DFT results

Calculations on monoclinic CdSSe2Zn2 in Cm, #8 (+2% axial strain in the [100] direction) with Stillinger-Weber (force field) yield a volume of 23.6 A^3/atom. With HISS+SOC, we obtain for SrGaSi in P-6m2 a volume of 23.8 A^3/atom.